Simulation summary

polar orthorhombic (Pca21) Hf0.5Zr0.5O2 with Y on 6.25% of the cation sites, compensating vacancies on 1.56% of the O sites and uncompensated vacancies on 1.56% of the O sites, stress-free, one quasi-random Hf15Zr15Y2O62 cell, uniform polarization reversal through the tetragonal structure
functional: r²SCAN
remark: the same calculation in r2SCAN+rVV10 missed its lab check; real films switch at far lower fields
intrinsic switching field from the maximum slope of the energy path, forward: 9.6 MV/cm
intrinsic Ec from the steepest slope of the path (backward): 7.0 MV/cm